First-principles data

With r2SCAN molecular dynamics, we obtain for one impact of a neutral 25 eV Ar atom on initially bare monoclinic HfO2(-111), after adding 10.7 HF per nm² (incident along the normal, aimed at a point 0.1 Å from the highest Hf atom, on a line that passes 1.08 Å from F 1.5 Å above the top and 1.79 Å from F 0.9 Å above the top, slab at 0 K, depths below the host's highest atom, negative above it) (remark: one trajectory, not a mean) an instantaneous penetration depth of the projectile at 1.2 fs of -4.59 Å, an instantaneous penetration depth of the projectile at 7.1 fs of -3.94 Å, an instantaneous penetration depth of the projectile at 13 fs of -3.29 Å, an instantaneous penetration depth of the projectile at 19.1 fs of -2.68 Å, an instantaneous penetration depth of the projectile at 27.3 fs of -2.03 Å and an instantaneous penetration depth of the projectile at 34.1 fs of -1.71 Å.
Calculations on one impact of a neutral 50 eV Ne atom on p(2×2) asymmetric-dimer model of clean Si(100) (incident along the normal, aimed at a point 0.1 Å from the highest Si atom, on a line that passes 0.10 Å from Si at the top and 1.82 Å from Si 1.4 Å below the top, slab at 0 K, depths below the host's highest atom, negative above it) with r2SCAN molecular dynamics (remark: the pseudopotentials make the closest collision's repulsion too low; the slab is thin for this impact; one trajectory, not a mean) yield an instantaneous penetration depth of the projectile at 0.6 fs of -3.27 Å, an instantaneous penetration depth of the projectile at 3.6 fs of -2.62 Å, an instantaneous penetration depth of the projectile at 6.6 fs of -1.97 Å, an instantaneous penetration depth of the projectile at 9.6 fs of -1.32 Å, an instantaneous penetration depth of the projectile at 13.3 fs of -0.76 Å and an instantaneous penetration depth of the projectile at 16.6 fs of -0.71 Å.